First-principles data

| Compound | Method | Remark | Result |
|---|---|---|---|
| orthorhombic RbO(011)/rhombohedral Al2O3(0001) | r2SCAN+rVV10 with HSE06 band edges | - | valence band offset (RbO relative to Al2O3) 2.39 eV; conduction band offset (RbO relative to Al2O3) -2.30 eV |
| rhombohedral ZnPtF6(01-12)/C-type Lu2O3(100) | r2SCAN+rVV10 with HSE06 band edges | - | valence band offset (ZnPtF6 relative to Lu2O3) -1.77 eV; conduction band offset (ZnPtF6 relative to Lu2O3) -3.22 eV |
| tetragonal SnO2(100)/trirutile MgSb2O6(100) | r2SCAN+rVV10 with HSE06 band edges | - | valence band offset (SnO2 relative to MgSb2O6) 0.167 eV; conduction band offset (SnO2 relative to MgSb2O6) -0.252 eV |
| trigonal Si3N4(10-10)/cubic SiGe(110) | r2SCAN+rVV10 with HSE06 band edges | - | valence band offset (Si3N4 relative to SiGe) -2.16 eV; conduction band offset (Si3N4 relative to SiGe) 2.97 eV |
| trigonal Ge2As2Te5(0001)/cubic CaO(100) | r2SCAN+rVV10 with HSE06 band edges | - | valence band offset (Ge2As2Te5 relative to CaO) 0.974 eV; conduction band offset (Ge2As2Te5 relative to CaO) -3.89 eV |
| tetragonal SnO2(110)/cubic SiC2N4(100), fit 2 | r2SCAN+rVV10 with HSE06 band edges | - | valence band offset (SnO2 relative to SiC2N4) -1.70 eV; conduction band offset (SnO2 relative to SiC2N4) -4.41 eV |
| cubic KBr(110)/half-Heusler YPtSb(110), fit 2 | r2SCAN+rVV10 with HSE06 band edges | - | valence band offset (KBr relative to YPtSb) -4.50 eV; conduction band offset (KBr relative to YPtSb) 0.370 eV |
| P-3m1 MgCl2(0001) on P-3m1 Er2O2Se(0001), fit 3 | r2SCAN+rVV10 with HSE06 band edges | 4f levels left out | valence band offset (MgCl2 relative to Er2O2Se) -4.39 eV; conduction band offset (MgCl2 relative to Er2O2Se) -0.359 eV |
| hexagonal MoSe2(0001)/rhombohedral Sb2Te3(0001) | r2SCAN+rVV10 with HSE06 band edges | - | valence band offset (MoSe2 relative to Sb2Te3) -0.458 eV; conduction band offset (MoSe2 relative to Sb2Te3) 0.731 eV |
| B1 LiF(100)/monoclinic SrBi2O4(100) | r2SCAN+rVV10 with HSE06 band edges | - | valence band offset (LiF relative to SrBi2O4) -4.03 eV; conduction band offset (LiF relative to SrBi2O4) 4.28 eV |
| I4/mmm CaO2(001) on P42/mnm MgSb2O6(100) | r2SCAN+rVV10 with HSE06 band edges | - | valence band offset (CaO2 relative to MgSb2O6) 2.60 eV; conduction band offset (CaO2 relative to MgSb2O6) 4.44 eV |
| Fm-3m MgO(100) on R-3 CrCl3(0001) | r2SCAN+rVV10 with HSE06 band edges | - | valence band offset (MgO relative to CrCl3) 1.95 eV; conduction band offset (MgO relative to CrCl3) 4.73 eV |
| cubic LiI(100)/cubic Li2Se(111), fit 4 | r2SCAN+rVV10 with HSE06 band edges | - | valence band offset (LiI relative to Li2Se) -1.13 eV; conduction band offset (LiI relative to Li2Se) 0.161 eV |
| cubic KMgF3(110)/cubic Ge(110), fit 2 | r2SCAN+rVV10 with HSE06 band edges | - | valence band offset (KMgF3 relative to Ge) -7.03 eV; conduction band offset (KMgF3 relative to Ge) 2.09 eV |
| hexagonal Si3N4(10-10)/tetragonal ZnF2(100) | r2SCAN+rVV10 with HSE06 band edges | - | valence band offset (Si3N4 relative to ZnF2) 1.99 eV; conduction band offset (Si3N4 relative to ZnF2) 1.63 eV |
| cubic InP(100)/orthorhombic Al4CO4(010) | r2SCAN+rVV10 with HSE06 band edges | - | valence band offset (InP relative to Al4CO4) 2.90 eV; conduction band offset (InP relative to Al4CO4) -0.931 eV |